Computed values

When five-layer Aurivillius Ti5Bi4Sr2O18 in Aea2 (gap: own, wavelength: 532, pitch: 239, height: 266) is calculated with r2SCAN with the gap of HSE06, with independent particles, the film refractive index at 532 nm is 2.40 and the extinction coefficient k of the film at 532 nm is 0.00.

When Zn3CdSe4 in P-43m (gap: G0W0, wavelength: 532, pitch: 239, height: 266) is calculated with r2SCAN+rVV10 with the gap of G₀W₀@r2SCAN, with independent particles, the film refractive index at 532 nm is 2.68 and the extinction coefficient k of the film at 532 nm is 0.00.

We ran r2SCAN, with independent particles on Bi2BaO4 in C2/m (gap: own, wavelength: 532, pitch: 239, height: 266) and found that its film refractive index at 532 nm is 2.23 and its extinction coefficient k of the film at 532 nm is 0.00.